{"formula": "Au₂Ga₂Se₃S", "sg": "Fmm2", "xc": "HSE06 hybrid DFT", "computed VBM–CBM gap [eV]": 1.56}
{"formula": "Sr₂TiNbO₆", "sg": "C2/m", "xc": "DFT (PBEsol)", "remark": "without LO-TO splitting", "highest Γ-point phonon frequency [cm⁻¹]": 782}
{"formula": "Sr₂SnIrO₆", "sg": "C2/m", "xc": "BEEF-vdW", "magnetization M [μB/atom]": 0.10}
{"formula": "TlNiAlF₆", "sg": "P312", "case": "+3.6% biaxial (0001) strain at constant perpendicular cell length", "xc": "HSE06 hybrid DFT", "average nearest-neighbor distance [Å]": 1.984, "min. F–1NN distance [Å]": 1.839, "longest F–X distance (X = first-shell neighbor) [Å]": 2.063}
{"formula": "Ti3TaC3", "sg": "Cmcm", "xc": "MACE-MPA-0 (machine-learned potential)", "Hill shear modulus [GPa]": 150.8, "E_VRH [GPa]": 377.7, "isotropic Poisson ratio (VRH)": 0.252, "longitudinal wave speed c_L in a polycrystal [km/s]": 7.869, "transverse acoustic velocity v_T in polycrystalline form [km/s]": 4.530, "Debye temperature Θ_D from the average sound velocity [K]": 660.9}
{"formula": "K₂SnSeTe", "sg": "P2₁/m", "case": "under uniaxial strain of +2.25% in the [010] direction, other dimensions fixed", "xc": "r2SCANh", "computed VBM–CBM gap [eV]": 1.41}
{"formula": "NaCdPS₄", "sg": "I-4", "xc": "DFT (PBEsol)", "E_form [eV/atom]": -0.59}
{"formula": "Ti₄GeC₂Se", "sg": "P-6m2", "xc": "PET-MAD-S 1.6 (machine-learned potential)", "E_form [eV/atom]": -1.06}